Computed values

gaseous Mo(O)Et (name: ethyloxomolybdenum) was studied in ωB97X-D3(BJ), where its E_ZPE equals 1.802 eV.
Within r2SCAN+rVV10, the removal of one surface atom as Mo(g) on initially bare Mo(100), after adsorbing 2.5 N per nm² (0.79 nm² cell) (remark: not checked against measurements; an upper bound; r2SCAN+rVV10's magnetism here may be an artefact) is found to have a lowest-energy removal cost among the sites examined, any ligands taken off the surface of 6.50 eV.
SiH4 on alpha-cristobalite SiO2(101) bearing 4.9 surface Si-H bonds per nm² (coverage 0.61 per nm², intact) was studied in CCSD(T)-corrected RPA+rSE//r2SCAN+rVV10 (remark: not checked against measurements), where its energy of adsorption, negative when adsorption is favorable equals -0.16 eV.
V_Ga-mediated Fe_Ga diffusion in alpha-gallium mononitride (path: the lowest for long-range travel within one plane, charge -3) was studied in HSE06 hybrid DFT (remark: a rival form or path lies close; the supercell may bias an open shell's anisotropy; not checked against measurements), where its ΔP_min, lowest principal value of the transition-state elastic dipole tensor less the orientational average of the ground-state one (P > 0 for expansion) equals -12.6 eV, its middle eigenvalue of ΔP = P_saddle − ⟨P_ground state⟩, with ⟨ ⟩ the average over orientations (positive for lattice expansion) equals -2.2 eV and its largest principal value of the saddle-point elastic dipole tensor relative to the orientationally averaged ground-state dipole tensor (positive for lattice expansion) equals 3.7 eV.
Within r2SCAN-D4/SMD//B3LYP-D4, the splitting of the Zn(OH)(H2O)2-OGa(OH)2(H2O) cluster at its Zn-O linkage by OH⁻ in aqueous medium (model for IGZO, ITO and other In, Ga, Zn or Sn oxides) (3 further explicit waters, etchant at 1 mol/L, hydrolysis) (remark: this method missed its lab check; the change with temperature is unreliable; the metal has fewer neighbors than in many solids, so may react far more easily than its film; the metal may hold too few waters; ωB97M-V's barriers on metals are below measured ones; forms with a further bridge, which can be much lower, were left out) is found to have a lg(k/s⁻¹) per bond from Eyring theory at 80 °C and c(etchant) = 1 mol/L of 8.9.
Within harmonic transition-state theory on r2SCAN+rVV10//rev-vdW-DF2, the reaction AlH(CH3)2Cl* + ScCl2* → Al(CH3)2Cl* + ScHCl2* on Al/Sc-terminated Al3Sc(111) (remark: the same calculation in rev-vdW-DF2 missed its lab check on barriers; the barrier may be too low, as DFT didn't follow the whole path; a lower minimum lies just before the saddle) is found to have a lg(k_f/s⁻¹) at 200 °C, site-normalised, unit coverages of 13.0, a lg(k_f/s⁻¹) at 300 °C, site-normalised, unit coverages of 13.1 and a lg(k_f/s⁻¹) at 400 °C, site-normalised, unit coverages of 13.1.
A Ti dopant on a Sn site (Ti_Sn) in alpha-tin(II) oxide (P4/nmm) (in the growth that favours it most, with chemical potentials relative to the elements of -4.3 eV for Ti and 0 eV for Sn) was studied in r2SCAN+rVV10 with HSE06 band edges (remark: an unsure finite-size correction; not checked against measurements), where its E_f(q = +2, E_F = E_VBM) equals 2.53 eV, its E_f(q = +1, E_F = E_VBM) equals 2.05 eV and its defect formation energy at mid-gap equals 2.19 eV.
Within HSE06 hybrid DFT, Cu_In near the a-Al2O3/bixbyite In2O3(001) interface (3.7 Å into the bixbyite In2O3 from interface 1) (remark: one site in one model; shallow levels aren't counted) is found to have a net charge of the most stable defect state at E_F − E_V = 0 in bixbyite In2O3 of 0.00 e and an equilibrium charge state (E_F at the CBM of bixbyite-type In2O3) of -1 e.
tetragonal (P42/nmc) HfO2 with Ca on 3.12% of the cation sites and compensating vacancies on 1.56% of the O sites (clamped to the polar phase's (111) plane at +1% biaxial strain, in its own lowest orientation, one quasi-random Hf31CaO63 cell) was studied in DFT-LDA (remark: the same calculation in r2SCAN+rVV10 missed its lab check; the tetragonal cell is distorted, and is tetragonal only on average), where its ε_r^S (static, mean) equals 26.8, its out-of-plane static dielectric constant (constant strain, fourfold axis ~55° from the surface normal) equals 25.4, its minimum principal static dielectric constant (clamped, constant strain) equals 20.7, its intermediate principal static dielectric constant at constant strain equals 27.9 and its highest principal component of the static clamped-strain permittivity equals 31.9.
Ge(100)-p(2×2) + 0.8 HCl/nm², adsorbed on the bare buckled-dimer surface (1.28 nm² cell) was studied in r2SCAN+rVV10, where its number of broken back bonds per cell equals 0.0.
a bilayer of H-MoSTe (S-Mo-Te from the bottom) on MoSe2 sliding from AbA BcB to AbA CaC stacking (sites lettered from the bottom, anions in capitals, strained to a common lattice) was studied in DFT-LDA (remark: not checked against measurements; the LDA lacks long-range dispersion), where its interlayer binding energy (in AbA BcB stacking) equals 14.79 meV/Å².
Within r2SCAN meta-GGA, an O atom (bonded to 3 In and 1 Zn at 2.05 to 2.33 Å) in low-density non-crystalline InGaZnO4 (mass density 5.24 g/cm³) (defect-free, quenched sample 6) (remark: such values missed their lab check; a learned potential made the glass; the sign means little, as η is near 1) is found to have a C_Q (e²qQ/h) of ¹⁷O of 2.50 MHz and an EFG asymmetry parameter η of 0.92.
surface decomposition of AlH(CH3)2F* to Al(CH3)2F* + H* on the Al termination of Al3Ti(110) was studied in optB88-vdW//rev-vdW-DF2 (remark: this method puts whole depositions too far uphill), where its reaction energy E_rxn, non-interacting separate adsorbates equals 0.12 eV.
An O atom (bonded to 3 In; 2.89 Å from the defect) at an O vacancy holding two H (charge 0; as two H on metals; the missing O was bonded to 2 In, 1 Ga and 1 Zn; nearest metals Ga at 2.2 Å, Zn at 2.2 Å, In at 2.2 Å, In at 2.3 Å and In at 3.6 Å) in amorphous phase of In-Ga-Zn-O with 10:1:1 cation stoichiometry was studied in HSE06 on r2SCAN geometries (remark: such values missed their lab check; a learned potential made the glass), where its C_Q (e²qQ/h) of ¹⁷O equals 3.55 MHz.
CrB-type zirconium monosilicide ((110) top surface, current along [001], single crystal with fully diffuse surfaces) was studied in r2SCAN + a Boltzmann size-effect model (remark: not checked against measurements; its bulk resistivity comes from a calculation that missed its lab check), where its electrical resistivity at T = 295 K for a square cross-section interconnect line with 5 nm width equals 45.7 μΩ-cm, its electrical resistivity at T = 295 K for a square cross-section interconnect line with 10 nm width equals 28.9 μΩ-cm and its electrical resistivity at T = 295 K for a square cross-section interconnect line with 20 nm width equals 20.0 μΩ-cm.
Within r2SCAN+rVV10//rev-vdW-DF2, the surface reaction BH2F_ads → BHF_ads + H_ads on single-crystal Rh(211) (remark: the same calculation in rev-vdW-DF2 missed its lab check; the slab's lower magnetic state isn't used; further bonds break past the saddle; the top lies below the separated reactants or products) is found to have an energy barrier for the surface reaction from the adsorbed initial state of 0.01 eV and a transition-state energy referenced to the vapor-phase reactant of -2.42 eV.